First-principles data

According to DFT-r2SCAN, a Zn atom (bonded to 4 O and 1 H; to 5 O without the defect; 1.85 Å from the defect) at an O vacancy holding one H (charge -1; as H on metal; the missing O was bonded to 3 Ga and 1 Zn; nearest metals Ga at 2.0 Å, Ga at 2.2 Å, Ga at 2.4 Å, Zn at 2.4 Å and Ga at 3.0 Å) in amorphous indium gallium zinc oxide with an atomic ratio of In:Ga:Zn = 1:3:2 (remark: not checked against measurements; a learned potential made the glass; it may ionize in a larger cell; metals trap two of the electrons, and in HSE06 such forms are almost never as stable as charge +1; includes a lasting rearrangement of the glass; without the cell's charged background, about 0.2 eV higher per unit of positive charge; with the core hole its sign may differ) has an initial-state Zn 1s binding-energy shift (relative to its element's mean in the defect-free film) of 0.24 eV and an initial-state Zn 1s binding-energy shift (relative to the same atom without the defect) of 0.30 eV.

At the DFT-PBEsol level, a SrO/BaO superlattice (rock salt, (110) orientation) (3:1 cation layers per repeat, no external stress) (remark: not checked against measurements) shows an energy relative to 0.75 rock-salt SrO + 0.25 rock-salt BaO of 45.8 meV per formula unit.

At the DFT-r2SCAN level, Au substituted at the Ti position in non-crystalline Ti₄₂Si₈N₅₀ (averaged over sites) (remark: a learned potential made the glass) shows a Bader charge of Au of -0.21 e, a Bader volume of Au of 20.5 Å³, a magnetic moment of Au of 0.0 μB and a distance from Au to its nearest atom of 2.19 Å.

According to rev-vdW-DF2//r2SCAN+rVV10, the reaction H(surface) + HF(g) → F(surface) + H2(g) on 4H-SiC(0001), with one H on each top Si atom, after replacing 12.2 H per nm² by F (0.98 nm^2 surface supercell) (remark: r2SCAN+rVV10 missed its lab check on metals; a rebuilt layer, which a real surface needn't reach; on the hexagonally stacked one of this polytype's two terraces) has a mean reaction energy (from zero up to this coverage) of -1.24 eV and a mean reaction energy (from 9.2 per nm² up to this coverage) of -1.17 eV.

At the CCSD(T)//ωB97X-D3(BJ) level, the gas-phase electron-impact dissociative ionization WClBr₃ + e⁻ → Cl⁺ + WBr₃ + 2e⁻ (remark: not checked against measurements) shows a thermochemical threshold energy at 0 K of 16.70 eV.

According to r2SCAN+rVV10, layered hexagonal AlN doped with 25 cat% Sc, held flat (film constrained in plane to the (0001) net of the wurtzite phase, equibiaxial strain 0%, alloy modeled by one Al₃₆Sc₁₂N₄₈ SQS) has a volume per cation site of 20.04 Å³, a c/a ratio of 1.386 and a mean in-plane stress (positive if tensile) of -28.1 GPa.

According to transition-state theory on rev-vdW-DF2//r2SCAN+rVV10, the reaction O-H* + HfCp2Cl2 → O-Hf(C5H5)Cl2* + CpH (HfCp2Cl2 = dichlorobis(cyclopentadienyl)hafnium) at a full inhibitor layer of aniline (bound by aniline + OH* → C6H6N* + H2O; 4.2 per nm²) on OH-terminated amorphous HfO₂ (6.7 OH nm⁻²) (10 Pa gas pressure, 1.19 nm² cell) (remark: not checked against measurements; from a constrained structure, not a true saddle; one patch of a glass that a learned potential made; the final products' energy is unknown; with estimated vibrations) has a log10 of the net rate per site in s⁻¹, ignoring competing reactions (150 °C) of -63.8, a log10 of the net rate per site in s⁻¹, ignoring competing reactions (250 °C) of -52.1 and a log10 of the net rate per site in s⁻¹, ignoring competing reactions (350 °C) of -44.0.

At the harmonic transition-state theory on rev-vdW-DF2 level, the elementary step Ti(NH₂)F₃* + H* → Ti(NH₂)F₂* + HF* on N/Ti-terminated TiN(100) (remark: this method missed its lab check on barriers; freeing the products takes more than this barrier; a reactant or product has no intact minimum) shows a log10 of the forward rate constant in s⁻¹ (200 °C, per site at unit coverages) of -10.2, a log10 of the forward rate constant in s⁻¹ (300 °C, per site at unit coverages) of -6.0 and a log10 of the forward rate constant in s⁻¹ (400 °C, per site at unit coverages) of -3.0.

At the detailed balance with unit sticking on r2SCAN+rVV10//rev-vdW-DF2 level, adsorbed Al(CH₃)F₂ on Rh(211) (remark: the same calculation in rev-vdW-DF2 missed its lab check on binding energies; some starts fell apart, so it may be short-lived; the slab's lower magnetic state isn't used) shows a log10 of the desorption rate constant in s⁻¹ (200 °C) of -6.9, a log10 of the desorption rate constant in s⁻¹ (300 °C) of -2.8 and a log10 of the desorption rate constant in s⁻¹ (400 °C) of 0.0.

According to DFT-PBEsol, Mn solute at the Σ9 (111)/(-1-15)[1-10] asymmetric tilt GB in fcc Cu (area per solute atom of 1.00 nm²) (remark: only its sign in r2SCAN was checked against measurements) has a Rice-Wang change in the work of separation per solute atom (negative if embrittling) (solute left where the cleavage finds it) of 0.23 eV.

According to DFT-HSE06, Zr5Sn3C (P63/mcm) (r2SCAN structure) has a product ρλ of resistivity and mean free path (constant mean free path, along a) of 32.3 ×10⁻¹⁶ Ω m², a product ρλ of resistivity and mean free path (constant mean free path, along c) of 14.7 ×10⁻¹⁶ Ω m² and a product ρλ of resistivity and mean free path (constant mean free path, from the conductivity's mean over directions) of 23.1 ×10⁻¹⁶ Ω m².

According to HSE06 on r2SCAN geometries, a Ga atom (neighbours O at 1.89, 1.91, 2.05 and 2.13 Å; nearest metal Ga at 3.10 Å; 1.77 Å from the defect) with the most spin in its sphere at an O vacancy (charge +1; the missing O was bonded to 3 Ga; nearest metals Ga at 1.8 Å, Ga at 1.9 Å, Ga at 2.6 Å, Ga at 3.1 Å and Ga at 3.5 Å) in amorphous form of Ga₂O₃ (remark: a learned potential made the glass; this form is never the stable one in HSE06) has a net s spin on the atom (in its PAW sphere) of 0.137 electrons, a net p spin on the atom (in its PAW sphere) of 0.091 electrons and a net d spin on the atom (in its PAW sphere) of 0.006 electrons.

At the r2SCAN ΔSCF on r2SCAN+rVV10 geometries level, a Cl atom (bonded to O of the surface) of reacted Cl2 (split into Cl (on O) and Cl (on Zr)) on clean (-111) face of ZrO₂ in the monoclinic phase (areal coverage of 0.75 per square nanometer) (remark: its lab check passed, but had no case like this; other products may be lower; less sure, as electrons probably drifted into a level that the hole pulls down) shows a core-level Cl 2p3/2 binding energy (from the vacuum level of the adsorbate-free surface, calibrated to one measured line) of 205.66 eV.

At the rev-vdW-DF2 level, Sc(CH3NC(CH3)NCH2)(Me-amd) adsorbed on Al/Sc-terminated Al3Sc(111) (Me-amd: N,N'-dimethylacetamidinate) shows a net Bader charge on the adsorbate of -0.22 e, a work function change on adsorption (one adsorbate per 2.03 nm²) of -0.85 eV and a highest harmonic wavenumber of the adsorbate of 3064 cm-1.

At the transition-state theory on r2SCAN+rVV10 level, the reaction HfCp(NMe2)3 → C11H22HfN3* + H* (by C-H scission; HfCp(NMe2)3 = (cyclopentadienyl)tris(dimethylamido)hafnium) at a full inhibitor layer of pyridine (bound by pyridine → pyridine*; 2.5 per nm²), less one molecule per cell, on pristine Ru(0001) (10 Pa gas pressure, 1.57 nm² cell) (remark: not checked against measurements; with estimated vibrations) shows a Arrhenius activation energy of the reaction from the adsorbed state (250 °C) of 0.57 eV, a log10 of the prefactor of the reaction from the adsorbed state in s⁻¹ (250 °C) of 13.1, a log10 of the rate constant of the reaction from the adsorbed state in s⁻¹ (250 °C) of 7.6, a log10 of the reverse rate constant in s⁻¹ (250 °C) of 4.9 and a log10 of the reaction probability per collision (250 °C) of 0.0.

According to B2GP-PLYP-D3(BJ)//ωB97X-D3(BJ), the gas-phase electron-impact dissociative ionization MoFCl₄ + e⁻ → F⁺ + MoCl₄ + 2e⁻ (remark: not checked against measurements) has a thermochemical threshold energy at 0 K of 20.75 eV.